gaseous RuH(iPr-amd)(CO) (name: carbonyl(N,N'-diisopropylacetamidinato)hydridoruthenium) was studied in ωB97M-V//ωB97X-D3(BJ) (remark: not checked against measurements), where its adiabatic IP equals 6.62 eV.
gaseous Y(NH2)(OEt) (name: amido(ethoxo)yttrium) was studied in ωB97M-V//ωB97X-D3(BJ) (remark: not checked against measurements), where its adiabatic IP equals 5.36 eV.
gaseous TaCl3(hfac) (name: trichloro(hexafluoroacetylacetonato)tantalum) was studied in ωB97M-V//ωB97X-D3(BJ) (remark: not checked against measurements), where its adiabatic IP equals 7.39 eV.
gaseous AlMe2(NC4H8) (name: dimethyl(pyrrolidino)aluminium) was studied in r²SCAN-D4//ωB97X-D3(BJ) (remark: not checked against measurements), where its adiabatic IP equals 7.21 eV.